{"formula": "wurtzite SiC", "case": "sheared by +3% between the [1-100] and [11-20] axes", "xc": "GFN1-xTB (tight binding)", "strain energy [meV per atom]": 4.363, "shear stress τ [GPa]": 4.114}
{"formula": "tungstenite (WS2)", "sg": "No. 194", "case": "sheared by +2.25% between the [0001] and [1-100] axes", "xc": "rVV10", "strain energy [meV per atom]": 0.419, "shear stress τ [GPa]": 0.311}
{"formula": "Cs2CoS2F", "sg": "P-3m1", "case": "+2.25% uniaxial strain along [0001]", "xc": "DFT-LDA", "strain energy [meV per atom]": 3.174, "σ (uniaxial, tension positive) [GPa]": 2.209}
{"formula": "rhombohedral Al4C3", "sg": "R-3m", "case": "-2% biaxial strain in the (10-10) plane", "xc": "DFT (PBEsol)", "strain energy [meV per atom]": 10.89, "average in-plane stress (tensile positive) [GPa]": -7.635}
{"formula": "AgNO3", "sg": "R-3c", "case": "+4.5% shear strain between [0001] and [11-20]", "xc": "mBEEF", "strain energy [meV per atom]": 0.453, "shear stress τ [GPa]": 0.365}
{"formula": "ordered WSe1.5Te0.5", "sg": "No. 156", "case": "(0001)-plane biaxial strain: -1.5%", "xc": "r2SCAN+rVV10", "strain energy [meV per atom]": 6.906, "average in-plane stress (tensile positive) [GPa]": -3.464}
{"formula": "Ag10InSn", "sg": "No. 12", "case": "(001)-plane biaxial strain: +3%, cell clamped out of plane", "xc": "PET-OMat-S (machine-learned potential)", "strain energy [meV per atom]": 15.21, "average in-plane stress (tensile positive) [GPa]": 4.017}
{"formula": "Rb3BAs2", "sg": "C2/c", "case": "+1.8% shear strain between [001] and [010]", "xc": "r2SCAN meta-GGA", "strain energy [meV per atom]": 0.256, "shear stress τ [GPa]": 0.133}